* 7-cation-layer free-standing (0001) slab of hexagonal wurtzite ZnO (P63mc), 2×2 cell, with 2 × (OH⁻ added on the positive face and H⁺ added on the negative face), doped with 1 In for Zn and 1 N for O per 36 Å² cell, dopants in the middle layers: r²SCAN+rVV10 (remark: not checked against measurements) shortest distance from In to N 2.03 Å, mean change in the bond vectors far from the dopants 0.01 Å